First-principles data

In2SbAs in P-4m2, +1% biaxial strain in the (001) plane | DFT (PBE) | out-of-plane strain normal to (001): -1.123 %
stannite Cu2MnSnS4 in I-42m, +0.75% biaxial strain in the (001) plane | DFT (PBEsol) | out-of-plane strain normal to (001): -1.017 %